bimolecular gas-phase insertion step SiHCl + SiF4 → SiHClFSiF3; PW6B95-D3(BJ)//ωB97X-D3(BJ) (remark: the same calculation in ωB97M-V missed its lab check on activation energies); Δ‡H at 298 K (singlet PES, referenced to separated reactants): 27.1 kJ mol⁻¹
gas-phase formation of ReCl4I and HCl from ReCl5 and HI by protonolysis; r2SCAN-D4//ωB97X-D3(BJ) (ωB97X-V for some structures) (remark: the same calculation in ωB97M-V missed its lab check on activation energies; strong spin-orbit coupling is left out); activation enthalpy ΔH‡ at 298 K for the triplet pathway from isolated reactants: 0.6 kJ mol⁻¹
gas-phase reaction Ru(C2H5)Cp(CO)2 + Si(CH3)(OSiH3)3 → Ru(C2H5)(CH3)(CO)2 + Si(OSiH3)3(cyclo[CHCHCHCHCH]), second reactant: a molecular model of a methyl; surface modeled: a low-k organosilicate; PW6B95-D3(BJ)//ωB97X-D3(BJ) (remark: not checked against measurements; another of the model's groups binds in the highest saddle, which may lie too low; part of the path wasn't followed, so the barrier may be higher); Δ‡H at 298 K (singlet PES, referenced to separated reactants): 252.5 kJ mol⁻¹
gas-phase formation of Si(NH2)4 and CH4 from Si(CH3)(NH2)3 and NH3 by protonolysis; r2SCAN-D4//ωB97X-D3(BJ) (remark: the same calculation in ωB97M-V missed its lab check on activation energies); Δ‡H at 298 K (singlet PES, referenced to separated reactants): 162.8 kJ mol⁻¹
bimolecular oxidative-addition reaction between PtCl2(CO)(g) and SiHCl3(g) producing PtH(SiCl3)Cl2(CO)(g); PW6B95-D3(BJ)//ωB97X-D3(BJ) (remark: the same calculation in ωB97M-V missed its lab check on activation energies); Δ‡H at 298 K (singlet PES, referenced to separated reactants): -33.6 kJ mol⁻¹
protolysis of Rh(Me-amd)(CO)2 by PH3 in the gas phase, giving Rh(PH2)(CO)2 and HMe-amd, HMe-amd: N,N'-dimethylacetamidine, Me-amd: N,N'-dimethylacetamidinate; ωB97M-V//ωB97X-D3(BJ) (remark: this method missed its lab check on activation energies; the saddle lies below the separated products); Δ‡H at 298 K (singlet PES, referenced to separated reactants): 35.6 kJ mol⁻¹
gas-phase oxidative addition IrCp + NH3 → IrH(NH2)Cp; ωB97M-V//ωB97X-D3(BJ) (remark: this method missed its lab check on activation energies; strong spin-orbit coupling is left out); Δ‡H at 298 K (singlet PES, referenced to separated reactants): -70.7 kJ mol⁻¹
the gas-phase silylation MoO2(acac)2 + SiH2Cl2 → MoO2(SiHCl2)(acac) + Hacac, Hacac: acetylacetone (enol), acac: acetylacetonate; ωB97M-V//ωB97X-D3(BJ) (remark: not checked against measurements); Δ‡H at 298 K (singlet PES, referenced to separated reactants): 191.8 kJ mol⁻¹